When Zn₂InHgAl₂ (space group No. 99) is calculated with HSEsol+SOC (remark: doubtful: it includes the strain energy of another functional's geometry), the E_mix (ref. ZnInAl and ZnHgAl, both P4/nmm) is 1.369 meV/atom.
When Zn₄InHg₃Al₄ (space group No. 107) is calculated with HSEsol+SOC (remark: doubtful: it includes the strain energy of another functional's geometry), the E_mix (ref. ZnInAl and ZnHgAl, both P4/nmm) is 6.446 meV/atom.